Simulation summary

At the r²SCAN+rVV10 level, polar orthorhombic (Pca21) Hf0.5Zr0.5O2 with Mg on 3.12% of the cation sites and compensating vacancies on 1.56% of the O sites ((111)-oriented film at -3% biaxial strain, single Zr16Hf15MgO63 special quasirandom structure) shows a mean net Bader charge of Mg of 1.76 e, a mean net Bader charge of Hf of 2.72 e, a mean net Bader charge of Zr of 2.68 e and a mean net Bader charge of O of -1.36 e.